* MgZnSn2As4 (I-4), +2% biaxial strain in the (100) plane, other dimensions held: r2SCAN+D3(BJ)-ATM ΔE vs. the undeformed cell 8.263 meV per atom, mean in-plane stress σ∥ (positive = tensile) 2.426 GPa
* AlB₃N₄ (#115), +3.6% equibiaxial strain in (001), other strain components zero: DFT-LDA ΔE vs. the undeformed cell 41.16 meV per atom, mean in-plane stress σ∥ (positive = tensile) 25.03 GPa
* Li₂InGaSe₄ (#82), [001] axis strained uniaxially by +3%: rev-vdW-DF2 ΔE vs. the undeformed cell 1.697 meV per atom, axial stress under uniaxial loading (tensile positive) 0.773 GPa
* TaNb₅S₆ (#162), +3% equibiaxial strain in (0001): r2SCAN+SOC (remark: doubtful) ΔE vs. the undeformed cell 24.36 meV per atom